1. C1 Ca2 F2 N2 [No. 164]: r2SCAN+rVV10 shear modulus 16 GPa, Young's modulus 44 GPa
2. L21 Au2HfIn: r2SCAN with the RPA's correction mean energy of a set of vacancies with the RPA's correction 0.66 eV
3. Ag3As2O7 [C2/c], (110) surface: r²SCAN surface energy 0.42 J/m²
4. Bi1 Cu1 O2 [No. 11]: r2SCAN+U+rVV10 calculated least direct gap 1.81 eV
5. Li1 Mo2 S6 V1 [No. 193]: r²SCAN density 4.15 g/cm³, energy above competing phases 10 meV/atom, cohesive energy 4.65 eV/atom
6. Co2 Ge1 Te1 Ti2(102) surface [No. 122], nonmagnetic calculation: r²SCAN surface energy 1.97 J/m²
7. K2PdHg2 [Cmce], (010) surface: r2SCAN+rVV10 surface energy 0.36 J/m²
8. TiO2-II [No. 60]: HSE calculated least direct gap 4.30 eV, density 4.37 g/cm³, energy above competing phases 29 meV/atom [expt.: density 4.37 g/cm³ (srilankite); TiO2 (anatase, I41/amd): smallest direct gap 3.5 eV]
9. Ge1 Hf2 O8 Ti1 [No. 82]: r2SCAN+rVV10 density 8.08 g/cm³, energy above competing phases -2 meV/atom, cohesive energy 7.03 eV/atom
10. Ge1 La4 S2 [No. 63]: r²SCAN density 5.67 g/cm³, energy above competing phases 55 meV/atom, cohesive energy 5.32 eV/atom, states at Fermi level 0.65 per eV per atom
11. Mo3 O36 Sc17 Tc1 [No. 1]: r²SCAN (remark: the magnetic order is undecided) net magnetic moment 0.00 μB per atom
12. Li1 O3 Ru1 [No. 148]: r²SCAN formation energy -1.45 eV per atom
13. Be6BCl3F12 [R-3m]: HSE calculated band gap 6.21 eV
14. NaCl-type YH [Fm-3m]: r²SCAN density 4.94 g/cm³, cohesive energy 3.60 eV/atom, states at Fermi level 0.641 per eV per atom
15. As1 Ge1 O6 Tl1 [No. 150]: HSE calculated least direct gap 2.36 eV, calculated band gap with spin-orbit coupling 2.32 eV
16. Al2 Ir1 V3(0001) surface [No. 191]: GGA-PBEsol work function 3.97 eV
17. Ag1 Ba4 F4 Li1 Na2 Te4(113) surface [No. 115]: r2SCAN+rVV10 surface energy 0.52 J/m²
18. Lu2 O2 Se1 [No. 139]: r2SCAN+rVV10 net magnetic moment 0.00 μB per atom
19. Au2 Nb1 Ta2(001) surface [No. 139], slab: large: r²SCAN adsorption energy of H by r2SCAN -0.11 eV, adsorption energy of Cl by r2SCAN -1.33 eV, adsorption energy of H less that of Cl by r2SCAN 1.22 eV
20. Be1 Mg2 Pd6 [No. 225]: r²SCAN net magnetic moment 0.00 μB per atom
21. LiRh4In5 [Cmmm], (110) surface: r2SCAN+rVV10 work function 4.07 eV
22. Ca1 Nb2 O4(001) surface [No. 63]: r²SCAN adsorption energy of whole N2 in r2SCAN -1.01 eV
23. Ir1 Os3 Si4 [No. 146]: r²SCAN (remark: the magnetic order is undecided) largest atomic moment 0.20 μB, magnetisation 0.09 T, size of the spin polarisation at Fermi level 32 %, lead of parallel spins over the best other order 3 meV per magnetic atom
24. lithium niobite (LiNbO2): HSE calculated band gap 2.45 eV